PET-OMat corrected by r2SCAN run on NdVO4 (I41/amd) finished: abs(mean αL) over 300–1200 K = 5.7 ×10⁻⁶ K⁻¹, thermal expansion anisotropy (α_max − α_min along the cell axes) from 300 K to 1200 K in MD with a DFT-corrected potential = 7.4 ×10⁻⁶ K⁻¹
PET-MAD corrected by r2SCAN run on triclinic YCuW2O8 (P-1), temperature: 1200 finished: abs(mean αL) over 300–1200 K = 8.0 ×10⁻⁶ K⁻¹